First-principles data

AlFeN₂ (1 1 2) in No. 115 | DFT (r2SCAN) | surface energy 2.17 J/m²
InGeF6 in R-3 | r2SCAN+rVV10 | formation energy per atom -2.54 eV per atom